Y₂C electride [No. 166]
functional: HISS
remark: without LO-TO splitting
maximum zone-center phonon frequency (no LO-TO splitting): 415 cm-1

CaY₂Cu₂Au [No. 107]
functional: PBEsol
bulk modulus K: 67 GPa

VNi5 [C2/m], +1% uniaxial strain along [001]
functional: r2SCAN
density of states within about 0.2 eV of the Fermi energy: 0.994 states/eV per atom

InGaAl₃As₅ [No. 160]
functional: PBEsol
remark: without LO-TO splitting
maximum zone-center phonon frequency (no LO-TO splitting): 374 cm-1